InAlS$_2$Se (#36) was studied in B1WC, where its calculated band gap equals 2.62 eV.
Within PET-OMat-S (machine-learned potential), RhCoCuAl$_3$ (010) (#38) (10.4 Å slab) is found to have a specific surface energy of 1.40 J m-2.
Within r²SCAN, VGaO$_3$ (#63) (remark: not the ground state) is found to have a max. atomic spin moment m$_s$ of 1.704 Bohr magnetons.
CaLa$_2$HfO$_6$ (#14) was studied in r²SCAN, where its calculated smallest valence-to-conduction band gap at the same k-point equals 5.026 eV.